Calculated properties

DFT (PBEsol) predicts that sulfur at the selenium position (site 3 of 3) in monoclinic Sc₆BSe₅ (space group No. 12) (1 in 15) has a substitution energy E_sub of -0.5 eV. MACE-MPA-0 (machine-learned potential) gives zinc at the indium position in tetragonal CuInSiTe₄ (space group No. 82) (1 in 5) a substitution energy E_sub of 0.1 eV. MACE-MPA-0 (machine-learned potential) gives In substituting for Sc in ScS (space group P63/mmc) (1 in 16) a substitution energy E_sub of 3.7 eV. r2SCAN+SOC gives gallium at the palladium position in B2 PdIn (1 in 16) (remark: doubtful) a substitution energy E_sub of 1.9 eV. DFT (PBEsol) gives phosphorus at the sulfur position (site 2 of 4) in monoclinic Cd₈S₄SeTe₃ (space group No. 6) (1 in 8) a substitution energy E_sub of 1.7 eV. DFT-LDA predicts that iridium at the selenium position (site 1 of 2) in 3R-GaSe (1 in 14) (remark: doubtful: it includes the strain energy of another functional's geometry) has a substitution energy E_sub of 3.1 eV. r2SCAN meta-GGA predicts that selenium at the sulfur position in orthorhombic LiCNS (space group No. 62) (1 in 16) (remark: doubtful: the cell isn't fully relaxed) has a substitution energy E_sub of 0.6 eV. r2SCAN meta-GGA gives cadmium at the silver position in rhombohedral Ca₃Ag₂Al₇ (space group No. 166) (1 in 8) a substitution energy E_sub of 0.4 eV. r2SCAN+SOC gives Ga substituting for Al in Ba2WAlO6 (space group Fm-3m) (1 in 4) a substitution energy E_sub of 3.0 eV. PET-OMAD-S (machine-learned potential) gives scandium at the zirconium position (14-fold site) in orthorhombic Zr₃GeN (space group No. 63) (1 in 18) a substitution energy E_sub of 0.1 eV. DFT (PBEsol) predicts that As substituting for V in YVO4 (space group I41/amd) (1 in 8) has a substitution energy E_sub of 3.8 eV. DFT (PBEsol) predicts that Bi substituting for Te (next to 4 Hg) in Hg2ZnTe3 (space group I-4m2) (1 in 15) has a substitution energy E_sub of 1.3 eV.